According to r²SCAN + Kubo-Greenwood on PBEsol geometries, randomly placed Cl atoms on Al sites in TiAl in P4/mmm (5.9 per 100 lattice sites, or 12% of the Al sites, atoms at rest, averaged over directions) (remark: many defects may have changed form on relaxing) has a residual (zero-temperature) resistivity of 72.8 μΩ·cm and a specific residual resistivity of the defects ρ_0/c of 12 μΩ cm per % of sites.

At the r²SCAN + Kubo-Greenwood on PBEsol geometries level, random substitution of ruthenium by nickel in hexagonal Ru in P6_3/mmc, hexagonal (3.1 defects per 100 lattice sites, static lattice, directionally averaged) shows a residual (zero-temperature) resistivity of 7.7 μΩ·cm and a specific residual resistivity of the defects ρ_0/c of 2.5 μΩ cm per % of sites.

At the r²SCAN + Kubo-Greenwood on PBEsol geometries level, amorphous Ru72Ta18C10 (melt-quenched, atoms at rest) (remark: this method missed its lab check on glasses; a learned potential made the glass) shows a residual electrical resistivity ρ_res of 130 μΩ·cm.

According to LDA + Kubo-Greenwood on PBEsol geometries, O atoms dispersed at random in the lattice interstices of orthorhombic titanium silicide (TiSi2) in Cmcm, orthorhombic (3.0 per 100 lattice sites, begun on the site that a later DFT search found, atoms at rest, averaged over directions) (remark: not checked against measurements; the extrapolation to zero broadening is over 20% unsure) has a residual (zero-temperature) resistivity of 74.2 μΩ·cm and a specific residual resistivity of the defects ρ_0/c of 24 μΩ cm per % of sites.

At the r²SCAN + Kubo-Greenwood on PBEsol geometries level, random substitution of iridium by fluorine in cubic IrAl intermetallic in Pm-3m, cubic (mean over directions with stationary atoms, defect-to-lattice-site ratio 11.8:100, or 24% of the iridium positions) (remark: spin-orbit coupling, which is left out, would probably raise it; the lattice partly rebuilt itself on relaxing; not fully relaxed) shows a residual (zero-temperature) resistivity of 189 μΩ·cm and a specific residual resistivity of the defects ρ_0/c of 16 μΩ cm per % of sites.

At the r²SCAN + Kubo-Greenwood on PBEsol geometries level, random substitution of molybdenum by antimony in cubic Mo in Im-3m, cubic (12.0 defects per 100 lattice sites, static lattice, directionally averaged) shows a residual (zero-temperature) resistivity of 108 μΩ·cm and a specific residual resistivity of the defects ρ_0/c of 9.0 μΩ cm per % of sites.

At the PBEsol + Kubo-Greenwood level, randomly placed Al atoms on Co sites in CoAl in Pm-3m (6.1 per 100 lattice sites, or 12% of the Co sites, begun with parallel moments, atoms at rest, averaged over directions, two spin channels in parallel) (remark: spin mixing could raise it) shows a residual (zero-temperature) resistivity of 73.1 μΩ·cm and a specific residual resistivity of the defects ρ_0/c of 12 μΩ cm per % of sites.

According to LDA + Kubo-Greenwood on PBEsol geometries, Ti72Al18O10 as a non-crystalline solid (melt-quenched, static structure) (remark: the same calculation in r2SCAN missed its lab check on glasses; a learned potential made the glass) has a residual electrical resistivity ρ_res of 185 μΩ·cm.

According to LDA + Kubo-Greenwood on PBEsol geometries, random substitution of copper by fluorine in monoclinic CuAl intermetallic in C2/m, monoclinic (mean over directions with stationary atoms, defect-to-lattice-site ratio 6.0:100, or 12% of the copper positions) (remark: many defects may have changed form on relaxing) has a residual (zero-temperature) resistivity of 65.3 μΩ·cm and a specific residual resistivity of the defects ρ_0/c of 11 μΩ cm per % of sites.

According to LDA + Kubo-Greenwood on PBEsol geometries, randomly distributed Al vacancies in hexagonal Ti3Al intermetallic in P6_3/mmc, hexagonal (mean over directions with stationary atoms, defect-to-lattice-site ratio 6.2:100, or 25% of the aluminum positions) (remark: unreliable and perhaps mostly an artifact, as the method gives even the perfect crystal a sizable resistivity; the host has few or slow carriers, so it may be off severalfold; the lattice partly rebuilt itself on relaxing; a cell changed shape, which a film might not allow; not fully relaxed) has a residual (zero-temperature) resistivity of 150 μΩ·cm and a specific residual resistivity of the defects ρ_0/c of 24 μΩ cm per % of sites.

According to PBEsol + Kubo-Greenwood, random substitution of rhodium by fluorine in cubic RhAl intermetallic in Pm-3m, cubic (mean over directions with stationary atoms, defect-to-lattice-site ratio 11.8:100, or 24% of the rhodium positions) (remark: the lattice partly rebuilt itself on relaxing) has a residual (zero-temperature) resistivity of 172 μΩ·cm and a specific residual resistivity of the defects ρ_0/c of 15 μΩ cm per % of sites.

At the r²SCAN + Kubo-Greenwood on PBEsol geometries level, amorphous Ta72C18N10 (melt-quenched, atoms at rest) (remark: this method missed its lab check on glasses; a learned potential made the glass) shows a residual electrical resistivity ρ_res of 194 μΩ·cm.